First-principles data

Task: estimate the optB86b-vdW result for güggenite (MgCu2O3).
Answer: density of states within about 0.4 eV of the Fermi level 0.360 states/eV per atom

Q: What does rev-vdW-DF2 give for a Vac(Ti)^{0} center in TiRu4Al3 (space group I4/mmm) (supercell size: 32 atoms, reference: pure elements) (remark: doubtful: it includes the strain energy of another functional's geometry)?
A: The defect formation energy is 5.02 eV.

Task: estimate the DFT (LDA) result for a Sn(Ga) center (site 2 of 2) in MgScIr4Ga2 (space group P4/mmm) (dopant: Sn, 25%).
Answer: density of states within about 0.4 eV of the Fermi level 0.161 states/eV per atom

Q: What does DFT (PBEsol) give for a (1 1 0)-oriented surface of ordered Sr0.5Ca0.5O (space group P4/mmm) (22.3 Å slab) (remark: doubtful: two programs disagree under PBEsol)?
A: The computed band gap is 2.69 eV.

Q: What does DFT (LDA) give for a (1 1 0)-oriented surface of niobium mononitride (NbN) (space group I41md) (7.1 Å slab) (remark: doubtful: it includes the strain energy of another functional's geometry)?
A: The surface energy is 3.38 J/m2.

Task: estimate the DFT (r2SCAN) result for Lu3Au5 (space group P-62m).
Answer: elastic Debye temperature 197.9 K

Q: What does PBEsol+DMFT give for As substituting for Ti in Ti2C (space group Fd-3m) (1 in 32)?
A: The largest lasting moment of a d shell in the paramagnet is 0.101 μB and the largest instantaneous moment of a d shell is 1.575 μB.

Task: estimate the DFT (PBEsol) result for K2SrSnBr6 (space group R3).
Answer: energy of formation -1.69 eV/atom